First-principles data

DFT-r2SCAN gives GaCu4Sr2Si3 (P-4m2, #115) an electrons per atom (filled shells, Cu 3d) of 9.7, a band centre from the Fermi level (filled shells, Cu 3d) of -3.48 eV, an electrons per atom (filled shells, Ga 4s) of 1.4, a band centre from the Fermi level (filled shells, Ga 4s) of -6.27 eV, an electrons per atom (filled shells, Ga 4p) of 2.5 and a band centre from the Fermi level (filled shells, Ga 4p) of -3.00 eV. DFT-r2SCAN predicts that Cs2BaCd2O4 (C2/m) has an electrons per atom (filled shells, O 2p) of 5.3 and a band centre from the valence band top (filled shells, O 2p) of -1.14 eV. DFT-r2SCAN gives Fe6ScGe6 (P6/mmm, #191) an electrons per atom (filled shells, Sc 3d) of 2.1, a band centre from the Fermi level (filled shells, Sc 3d) of -2.50 eV, an electrons per atom (filled shells, Fe 3d) of 6.8, a band centre from the Fermi level (filled shells, Fe 3d) of -2.97 eV, an electrons per atom (filled shells, Ge 4s) of 1.5 and a band centre from the Fermi level (filled shells, Ge 4s) of -9.41 eV. r2SCAN+U gives HfNiAsO6 (P4_2nm, #102) an electrons per atom (filled shells, As 4p) of 1.1, a band centre from the valence band top (filled shells, As 4p) of -5.96 eV, an electrons per atom (filled shells, O 2p) of 4.9 and a band centre from the valence band top (filled shells, O 2p) of -3.03 eV. DFT-r2SCAN predicts that Sn3PtPd4Sr2 (P-4m2, #115) has an electrons per atom (filled shells, Pd 4d) of 9.4, a band centre from the Fermi level (filled shells, Pd 4d) of -3.18 eV, an electrons per atom (filled shells, Pt 5d) of 9.2, a band centre from the Fermi level (filled shells, Pt 5d) of -2.47 eV, an electrons per atom (filled shells, Sn 5s) of 1.5 and a band centre from the Fermi level (filled shells, Sn 5s) of -7.61 eV. DFT-r2SCAN gives Ga2Rh4MnCr (P4/mmm, #123) an electrons per atom (filled shells, Cr 3d) of 4.8, a band centre from the Fermi level (filled shells, Cr 3d) of -2.30 eV, an electrons per atom (filled shells, Mn 3d) of 5.5, a band centre from the Fermi level (filled shells, Mn 3d) of -2.89 eV, an electrons per atom (filled shells, Rh 4d) of 8.4 and a band centre from the Fermi level (filled shells, Rh 4d) of -2.93 eV. DFT-r2SCAN gives Ag6Zn2In (C2/c) an electrons per atom (filled shells, Ag 4d) of 9.8, a band centre from the Fermi level (filled shells, Ag 4d) of -5.20 eV, an electrons per atom (filled shells, Zn 3d) of 10, a band centre from the Fermi level (filled shells, Zn 3d) of -7.78 eV, an electrons per atom (filled shells, In 5s) of 1.4 and a band centre from the Fermi level (filled shells, In 5s) of -5.91 eV. DFT-r2SCAN gives ScZnAg2F7 (Imm2, #44) an electrons per atom (filled shells, Ag 4d) of 10, a band centre from the valence band top (filled shells, Ag 4d) of -0.89 eV, an electrons per atom (filled shells, Zn 3d) of 10, a band centre from the valence band top (filled shells, Zn 3d) of -3.83 eV, an electrons per atom (filled shells, Sc 3d) of 1.0 and a band centre from the valence band top (filled shells, Sc 3d) of -4.75 eV. DFT-r2SCAN predicts that Al2PdRhTi2 (P-6m2, #187) has an electrons per atom (filled shells, Ti 3d) of 2.9, a band centre from the Fermi level (filled shells, Ti 3d) of -1.81 eV, an electrons per atom (filled shells, Rh 4d) of 8.4, a band centre from the Fermi level (filled shells, Rh 4d) of -3.12 eV, an electrons per atom (filled shells, Pd 4d) of 9.3 and a band centre from the Fermi level (filled shells, Pd 4d) of -4.17 eV. DFT-r2SCAN predicts that Pd2Au6Bi (C2/m) has an electrons per atom (filled shells, Pd 4d) of 9.4, a band centre from the Fermi level (filled shells, Pd 4d) of -2.40 eV, an electrons per atom (filled shells, Au 5d) of 9.7, a band centre from the Fermi level (filled shells, Au 5d) of -4.26 eV, an electrons per atom (filled shells, Bi 6s) of 1.9 and a band centre from the Fermi level (filled shells, Bi 6s) of -11.06 eV. r2SCAN+rVV10 gives CuRb2Te2 (C2/m, #12) an electrons per atom (filled shells, Rb 4p) of 6.0, a band centre from the Fermi level (filled shells, Rb 4p) of -11.44 eV, an electrons per atom (filled shells, Cu 3d) of 9.8, a band centre from the Fermi level (filled shells, Cu 3d) of -2.51 eV, an electrons per atom (filled shells, Te 5s) of 1.8 and a band centre from the Fermi level (filled shells, Te 5s) of -10.44 eV. DFT-r2SCAN gives ZnCo5Ta2B2 (P4/mbm, #127) an electrons per atom (filled shells, Ta 5d) of 4.0, a band centre from the Fermi level (filled shells, Ta 5d) of -3.26 eV, an electrons per atom (filled shells, Co 3d) of 7.9, a band centre from the Fermi level (filled shells, Co 3d) of -2.41 eV, an electrons per atom (filled shells, Zn 3d) of 9.9 and a band centre from the Fermi level (filled shells, Zn 3d) of -7.27 eV. DFT-r2SCAN predicts that Au2V2Ta (I4/mmm, #139) has an electrons per atom (filled shells, Ta 5d) of 4.1, a band centre from the Fermi level (filled shells, Ta 5d) of -2.38 eV, an electrons per atom (filled shells, V 3d) of 3.9, a band centre from the Fermi level (filled shells, V 3d) of -1.95 eV, an electrons per atom (filled shells, Au 5d) of 9.6 and a band centre from the Fermi level (filled shells, Au 5d) of -5.06 eV. DFT-r2SCAN gives Nb3Se5 (P1, #1) an electrons per atom (filled shells, Nb 4d) of 4.2, a band centre from the Fermi level (filled shells, Nb 4d) of -3.17 eV, an electrons per atom (filled shells, Se 4p) of 4.3 and a band centre from the Fermi level (filled shells, Se 4p) of -3.95 eV. DFT-r2SCAN predicts that Zn3PtPd12 (P4/mmm, #123) has an electrons per atom (filled shells, Pd 4d) of 9.4, a band centre from the Fermi level (filled shells, Pd 4d) of -2.61 eV, an electrons per atom (filled shells, Pt 5d) of 9.0, a band centre from the Fermi level (filled shells, Pt 5d) of -2.75 eV, an electrons per atom (filled shells, Zn 3d) of 10 and a band centre from the Fermi level (filled shells, Zn 3d) of -6.95 eV. DFT-r2SCAN predicts that Rh4Pd3CaO12 (Im-3, #204) has an electrons per atom (filled shells, Pd 4d) of 8.4, a band centre from the Fermi level (filled shells, Pd 4d) of -2.24 eV, an electrons per atom (filled shells, Rh 4d) of 7.1, a band centre from the Fermi level (filled shells, Rh 4d) of -3.21 eV, an electrons per atom (filled shells, O 2p) of 4.9 and a band centre from the Fermi level (filled shells, O 2p) of -4.32 eV. DFT-r2SCAN predicts that AlZn3La (Cmme, #67) has an electrons per atom (filled shells, Al 3p) of 2.9 and a band centre from the Fermi level (filled shells, Al 3p) of -2.67 eV. DFT-r2SCAN gives Gd2(C2O4)(HPO3)2·4H2O (P-1, #2) an electrons per atom (filled shells, C 2p) of 1.8, a band centre from the valence band top (filled shells, C 2p) of -6.09 eV, an electrons per atom (filled shells, P 3p) of 1.4, a band centre from the valence band top (filled shells, P 3p) of -4.99 eV, an electrons per atom (filled shells, O 2p) of 4.9 and a band centre from the valence band top (filled shells, O 2p) of -2.78 eV. DFT-r2SCAN gives In5Ni2Ti4 (P2/m, #10) an electrons per atom (filled shells, In 5p) of 2.3 and a band centre from the Fermi level (filled shells, In 5p) of -3.26 eV. DFT-r2SCAN predicts that Nd4Si2O7S3 (I41/amd) has an electrons per atom (filled shells, S 3p) of 4.8 and a band centre from the valence band top (filled shells, S 3p) of -1.49 eV. DFT-r2SCAN gives Sn2AuNi (Pmmn, #59) an electrons per atom (filled shells, Ni 3d) of 9.0, a band centre from the Fermi level (filled shells, Ni 3d) of -1.97 eV, an electrons per atom (filled shells, Au 5d) of 9.6, a band centre from the Fermi level (filled shells, Au 5d) of -4.74 eV, an electrons per atom (filled shells, Sn 5s) of 1.6 and a band centre from the Fermi level (filled shells, Sn 5s) of -7.39 eV. DFT-r2SCAN predicts that Li8OBr3Cl3 (R-3m) has an electrons per atom (filled shells, O 2p) of 5.6, a band centre from the valence band top (filled shells, O 2p) of -0.74 eV, an electrons per atom (filled shells, Br 4p) of 5.7, a band centre from the valence band top (filled shells, Br 4p) of -1.46 eV, an electrons per atom (filled shells, Cl 3p) of 5.8 and a band centre from the valence band top (filled shells, Cl 3p) of -2.19 eV. r2SCAN+U predicts that Sr3La2Co4FeO15 (P1) has an electrons per atom (filled shells, La 5d) of 1.1, a band centre from the Fermi level (filled shells, La 5d) of -3.20 eV, an electrons per atom (filled shells, La 4f) of 0.2, a band centre from the Fermi level (filled shells, La 4f) of -2.24 eV, an electrons per atom (filled shells, Co 3d) of 6.8 and a band centre from the Fermi level (filled shells, Co 3d) of -4.62 eV. DFT-r2SCAN predicts that PtYb (Pnma, #62) has an electrons per atom (filled shells, Yb 5d) of 1.8, a band centre from the Fermi level (filled shells, Yb 5d) of -2.96 eV, an electrons per atom (filled shells, Yb 4f) of 13.5, a band centre from the Fermi level (filled shells, Yb 4f) of -0.84 eV, an electrons per atom (filled shells, Pt 5d) of 9.1 and a band centre from the Fermi level (filled shells, Pt 5d) of -3.08 eV. r2SCAN+rVV10 predicts that K3NaS2 (Ibam) has an electrons per atom (filled shells, K 3p) of 6.0, a band centre from the valence band top (filled shells, K 3p) of -13.23 eV, an electrons per atom (filled shells, S 3p) of 5.4 and a band centre from the valence band top (filled shells, S 3p) of -0.41 eV. r2SCAN+U+rVV10 gives MnRbSeCl6 (P1, #1) an electrons per atom (filled shells, Rb 4p) of 6.0, a band centre from the valence band top (filled shells, Rb 4p) of -9.96 eV, an electrons per atom (filled shells, Mn 3d) of 5.1, a band centre from the valence band top (filled shells, Mn 3d) of -4.40 eV, an electrons per atom (filled shells, Se 4p) of 3.6 and an electrons per atom (filled shells, Cl 3p) of 5.4. DFT-r2SCAN gives CuCs2Cl2F4 (I4/mmm, #139) an electrons per atom (filled shells, Cs 5p) of 6.0, a band centre from the valence band top (filled shells, Cs 5p) of -6.25 eV, an electrons per atom (filled shells, Cu 3d) of 9.0, a band centre from the valence band top (filled shells, Cu 3d) of -2.31 eV, an electrons per atom (filled shells, Cl 3p) of 4.9 and a band centre from the valence band top (filled shells, Cl 3p) of -3.31 eV. DFT-r2SCAN gives Al3Ga8In3 (Immm, #71) an electrons per atom (filled shells, Ga 4p) of 2.0, a band centre from the Fermi level (filled shells, Ga 4p) of -3.95 eV, an electrons per atom (filled shells, Al 3p) of 1.9 and a band centre from the Fermi level (filled shells, Al 3p) of -4.54 eV. r2SCAN+U predicts that CsCo2PaO6 (Cmcm) has an electrons per atom (filled shells, Cs 5p) of 5.9, a band centre from the valence band top (filled shells, Cs 5p) of -6.93 eV, an electrons per atom (filled shells, Co 3d) of 6.8, a band centre from the valence band top (filled shells, Co 3d) of -4.12 eV, an electrons per atom (filled shells, Pa 6d) of 1.6 and a band centre from the valence band top (filled shells, Pa 6d) of -3.06 eV. r2SCAN+U gives HgIn2NpI6 (R3) an electrons per atom (filled shells, Np 5f) of 3.9, a band centre from the valence band top (filled shells, Np 5f) of -2.21 eV, an electrons per atom (filled shells, I 5p) of 5.2 and a band centre from the valence band top (filled shells, I 5p) of -2.15 eV. r2SCAN+rVV10 gives Sn2Se3 (R-3c, #167) an electrons per atom (filled shells, Sn 5s) of 1.6, a band centre from the Fermi level (filled shells, Sn 5s) of -6.71 eV, an electrons per atom (filled shells, Sn 5p) of 1.9, an electrons per atom (filled shells, Se 4p) of 4.5 and a band centre from the Fermi level (filled shells, Se 4p) of -2.91 eV. DFT-r2SCAN gives ScAlB2O6 (R-3, #148) an electrons per atom (filled shells, O 2p) of 5.0 and a band centre from the valence band top (filled shells, O 2p) of -2.82 eV.